With r2SCAN, we obtain for a (221)-oriented Y₂CaGe₄O₁₂ surface [P4/nbm, #125] a surface energy γ of 1.2 J m-2. Calculations on La2CuInS5 [Pnma] with r2SCAN yield a ΔEf of -1.7 eV per atom.